* LaNaO<sub>6</sub>Ru<sub>2</sub> (R32): r²SCAN net magnetization 0.40 Bohr magnetons per atom
* C<sub>2</sub>SiZr (P3m1): r²SCAN net magnetization 0.00 Bohr magnetons per atom
* Dy<sub>2</sub>Ge<sub>3</sub>Mg<sub>3</sub> (P6<sub>3</sub>/mmc): r²SCAN (remark: 4f moments left out) net magnetization 0.00 Bohr magnetons per atom
* AsCoGe (Pmn2<sub>1</sub>): r²SCAN (remark: the magnetic order is undecided) net magnetization 0.08 Bohr magnetons per atom
* CuSO4 (Cmcm): r²SCAN net magnetization 0.00 Bohr magnetons per atom
* BF<sub>6</sub>Sc (I-4): r²SCAN net magnetization 0.00 Bohr magnetons per atom
* Cs<sub>2</sub>F<sub>6</sub>Th (Imm2): HSE net magnetization 0.00 Bohr magnetons per atom
* Rb2MnBr6 (Fm-3m): r²SCAN+U net magnetization 0.00 Bohr magnetons per atom